Formula & Space group & Theory & n(La 5d) per atom summed over filled states & E_F-referenced center of mass of the occupied La 5d partial DOS [eV] & n(La 4f) per atom summed over filled states & E_F-referenced center of mass of the occupied La 4f partial DOS [eV] & n(Pt 5d) per atom summed over filled states & E_F-referenced center of mass of the occupied Pt 5d partial DOS [eV] \\
\hline
La3Pt2Ag2Ge4 & Immm & DFT (r2SCAN) & 2.0 & -2.43 & 0.2 & -1.73 & 8.9 & -3.49 \\